When CdHg5Te6 (cadmium mercury telluride) (C2) (biaxial ε_∥ = +2%, (001) plane) is calculated with LDA (remark: doubtful), the average electron effective mass is 0.45 m0.
When B2CaO6Pt (R-3) (biaxial ε_∥ = +1.5%, (10-10) plane) is calculated with PBEsol (remark: doubtful), the average electron effective mass is 2.86 m0.
We ran PBE+D3 on In4SSe2Te (P3m1) (remark: doubtful: the gap is so narrow that the bands may be inverted) and found that its average electron effective mass is 0.06 m0.
We ran GFN1-xTB (tight binding) on ordered Sn0.125Si0.875C (P3m1) (biaxial ε_∥ = +2.4%, (0001) plane) and found that its average electron effective mass is 0.68 m0.
When Pb3Ti2SnO9 (lead titanium tin oxide) (Pm) (biaxial ε_∥ = -1%, (001) plane) is calculated with PBE+U (remark: doubtful), the average electron effective mass is 0.45 m0.
When Pb4S2SeTe (Pm) (+1.5% biaxial strain in the (100) plane) is calculated with rev-vdW-DF2 (remark: doubtful: the gap is so narrow that the bands may be inverted), the average electron effective mass is 0.34 m0.
We ran MS2 on AsClCuGa (I2_12_12_1) and found that its average electron effective mass is 0.10 m0.
Experimentally, unstrained CdS (P63mc) has an electron mass of 0.2 m_e (0 K). When wurtzite CdS ([11-20], [0001] shear strain component = +2.25%) is calculated with LDA, the average electron effective mass is 0.11 m0.
When ordered Sn0.25Si0.75O2 (Cmmm) ([010], [001] shear strain component = +1.12%) is calculated with r2SCAN, the average electron effective mass is 0.37 m0.
When HfO6Si2 (C222) (+2% uniaxial strain parallel to [010]) is calculated with PBE, the average electron effective mass is 0.60 m0.
When Pb2SnTiO6 (lead tin titanium oxide) (Fm-3m) (at 4.5 gigapascals) is calculated with r2SCAN, the average electron effective mass is 0.30 m0.
We ran r2SCAN+D3(BJ) on Na2Nb2O3S3 (R3) and found that its average electron effective mass is 0.99 m0.
We ran PBE+D3(BJ) on AlB3N4 (Pmm2) (at 4.5 gigapascals) and found that its average electron effective mass is 0.65 m0.
When Bi2GeSb2Te7 (P3m1) (biaxial ε_∥ = -1.5%, (0001) plane) is calculated with r2SCAN (remark: doubtful: the result may have an error that comes from the set-up or the analysis), the average electron effective mass is 0.10 m0.
When ordered Sn0.5Ge0.5O2 (Pmn2_1) (+3% uniaxial strain parallel to [100]) is calculated with PBEsol, the average electron effective mass is 0.17 m0.
We ran r2SCAN on La2AlTaO7 (lanthanum aluminum tantalum oxide) (Cmmm) and found that its average electron effective mass is 0.33 m0.
We ran PBE on ordered In0.5Al0.5N (P3m1) (biaxial ε_∥ = +1%, (0001) plane) and found that its average electron effective mass is 0.13 m0.
We ran PBE+rVV10L on BaO6PbSrTi (Pmm2) (biaxial ε_∥ = +2.4%, (001) plane) and found that its average electron effective mass is 0.45 m0.
We ran LDA (VWN) on α-Br3CsPb and found that its average electron effective mass is 0.19 m0.
When Ge5Si7 (P3m1) is calculated with GFN1-xTB (tight binding) (remark: doubtful: the gap is so narrow that the bands may be inverted), the average electron effective mass is 0.31 m0.
We ran PBE+D3(BJ) on beta-PbO (Pbcm) (+6.75% shear strain between [001] and [100]) and found that its average electron effective mass is 0.32 m0.
We ran LAK on Al4In4NP7 (Cm) and found that its average electron effective mass is 0.21 m0.
We ran PBE on In4GaP4As (Cm) (+2% biaxial strain in the (001) plane) and found that its average electron effective mass is 0.04 m0.
When Sr2TiSnO6 (P4/mmm) (at 2 GPa) is calculated with vdW-DF-C09, the average electron effective mass is 0.64 m0.
We ran PBE on NaLiNb2O6 (sodium lithium niobium oxide) (R3) (-1.5% uniaxial strain parallel to [0001]) (remark: doubtful) and found that its average electron effective mass is 1.47 m0.
When ordered Hg0.5Mg0.5S (P3m1) is calculated with LDA, the average electron effective mass is 0.11 m0.
We ran SCAN on Mo2S4Se2W (P3m1) and found that its average electron effective mass is 0.62 m0.
When Pb2HfZrO6 (lead hafnium zirconium oxide) (R3m) (uniaxial ε_[11-20] = +1%, ε_⊥ = 0) is calculated with PBEsol (remark: doubtful), the average electron effective mass is 0.35 m0.
We ran GLLB-SC on a sheet of HfZrS4 (remark: doubtful) and found that its average electron effective mass is 0.44 m0.
When In2SeS (P-6m2) (+1.6% biaxial strain in the (0001) plane, other dimensions held) is calculated with PBE+D3(BJ), the average electron effective mass is 0.08 m0.
We ran PBE on Br3Cl3Cs2Pb2 (P-4m2) (biaxial ε_∥ = +3%, (001) plane) and found that its average electron effective mass is 0.28 m0.
We ran PBE+D3(BJ) on AlB5N6 (R32) (biaxial ε_∥ = -1%, (0001) plane) (remark: doubtful) and found that its average electron effective mass is 1.03 m0.